Calculated properties

Cu2 Hf1 Sc1 in Fm-3m by r²SCAN => Sc 3d electron count per atom (filled states) 1.9, normalized first moment of the occupied Sc 3d projected density of states about EF -2.24 eV, Hf 5d electron count per atom (filled states) 3.3, normalized first moment of the occupied Hf 5d projected density of states about EF -2.25 eV, Cu 3d electron count per atom (filled states) 9.6, normalized first moment of the occupied Cu 3d projected density of states about EF -3.57 eV
Br4 Cd1 K1 Rb1 in P2₁/m by r2SCAN+rVV10 => Rb 4p electron count per atom (filled states) 6.0, rubidium 4p band centre (filled states only, valence band top at zero) -9.29 eV, K 3p electron count per atom (filled states) 6.0, potassium 3p band centre (filled states only, valence band top at zero) -12.01 eV, Cd 4d electron count per atom (filled states) 10, cadmium 4d band centre (filled states only, valence band top at zero) -7.08 eV
Pt2Cu2Ge in R-3m by r²SCAN => Ge 4p electron count per atom (filled states) 2.9, normalized first moment of the occupied Ge 4p projected density of states about EF -5.34 eV
YZnAl in C2/m by r²SCAN => Y 4d electron count per atom (filled states) 2.4, normalized first moment of the occupied Y 4d projected density of states about EF -1.95 eV, Zn 3d electron count per atom (filled states) 9.9, normalized first moment of the occupied Zn 3d projected density of states about EF -7.36 eV, Al 3p electron count per atom (filled states) 2.7, normalized first moment of the occupied Al 3p projected density of states about EF -2.39 eV
Al2 Ga3 La2 in Cmcm by r²SCAN => Ga 4p electron count per atom (filled states) 2.2, normalized first moment of the occupied Ga 4p projected density of states about EF -2.59 eV, Al 3p electron count per atom (filled states) 1.9, normalized first moment of the occupied Al 3p projected density of states about EF -3.21 eV
Ga1 Mo1 O4 in I4₁md by r2SCAN+U => Ga 4s electron count per atom (filled states) 0.5, gallium 4s band centre (filled states only, valence band top at zero) -6.16 eV, Ga 4p electron count per atom (filled states) 0.7, gallium 4p band centre (filled states only, valence band top at zero) -4.41 eV, Mo 4d electron count per atom (filled states) 3.5, molybdenum 4d band centre (filled states only, valence band top at zero) -3.82 eV
In7 Sn1 Sr2 in P-4m2 by r²SCAN => In 5s electron count per atom (filled states) 1.1, normalized first moment of the occupied In 5s projected density of states about EF -5.94 eV, In 5p electron count per atom (filled states) 2.3, normalized first moment of the occupied In 5p projected density of states about EF -3.16 eV, Sn 5s electron count per atom (filled states) 1.5, normalized first moment of the occupied Sn 5s projected density of states about EF -7.24 eV
Hf2 Mg1 Ti1 in P4/mmm by r²SCAN => Hf 5d electron count per atom (filled states) 3.3, normalized first moment of the occupied Hf 5d projected density of states about EF -1.40 eV, Ti 3d electron count per atom (filled states) 2.8, normalized first moment of the occupied Ti 3d projected density of states about EF -1.32 eV
La2O2Se in I4/mmm by r²SCAN => Se 4p electron count per atom (filled states) 4.8, selenium 4p band centre (filled states only, valence band top at zero) -1.06 eV
Ir1 La1 Si1 in P6₃/mmc by r²SCAN => La 5d electron count per atom (filled states) 2.1, normalized first moment of the occupied La 5d projected density of states about EF -2.65 eV, La 4f electron count per atom (filled states) 0.2, normalized first moment of the occupied La 4f projected density of states about EF -2.01 eV, Ir 5d electron count per atom (filled states) 8.1, normalized first moment of the occupied Ir 5d projected density of states about EF -3.02 eV
As1 Ba3 Cl1 O1 in P2₁/m by r2SCAN+rVV10 => Ba 5p electron count per atom (filled states) 5.9, barium 5p band centre (filled states only, valence band top at zero) -12.71 eV, As 4s electron count per atom (filled states) 1.8, arsenic 4s band centre (filled states only, valence band top at zero) -8.43 eV, As 4p electron count per atom (filled states) 4.9, arsenic 4p band centre (filled states only, valence band top at zero) -0.50 eV
Ni2 O16 P4 Sr2 Zn1 in P1 by r2SCAN+U => O 2p electron count per atom (filled states) 5.0, oxygen 2p band centre (filled states only, valence band top at zero) -3.03 eV
Al3 Cs2 F12 Rb1 in R-3m by r²SCAN => Cs 5p electron count per atom (filled states) 5.9, cesium 5p band centre (filled states only, valence band top at zero) -4.31 eV, Rb 4p electron count per atom (filled states) 6.0, rubidium 4p band centre (filled states only, valence band top at zero) -6.32 eV, Al 3p electron count per atom (filled states) 0.5, aluminum 3p band centre (filled states only, valence band top at zero) -3.50 eV
N1 Pt1 V2 in P6₃/mmc by r²SCAN => V 3d electron count per atom (filled states) 3.7, normalized first moment of the occupied V 3d projected density of states about EF -2.85 eV, Pt 5d electron count per atom (filled states) 8.9, normalized first moment of the occupied Pt 5d projected density of states about EF -3.92 eV, N 2p electron count per atom (filled states) 4.1, normalized first moment of the occupied N 2p projected density of states about EF -6.80 eV
Ni1 Rh1 Ru1 V1 in Pmmm by r²SCAN => V 3d electron count per atom (filled states) 3.8, normalized first moment of the occupied V 3d projected density of states about EF -2.55 eV, Ni 3d electron count per atom (filled states) 8.7, normalized first moment of the occupied Ni 3d projected density of states about EF -2.27 eV, Ru 4d electron count per atom (filled states) 7.3, normalized first moment of the occupied Ru 4d projected density of states about EF -2.99 eV
Y2Pt3Ga9 in C2/c by r²SCAN => Y 4d electron count per atom (filled states) 2.3, normalized first moment of the occupied Y 4d projected density of states about EF -3.49 eV, Pt 5d electron count per atom (filled states) 8.9, normalized first moment of the occupied Pt 5d projected density of states about EF -4.88 eV, Ga 4s electron count per atom (filled states) 1.1, normalized first moment of the occupied Ga 4s projected density of states about EF -7.50 eV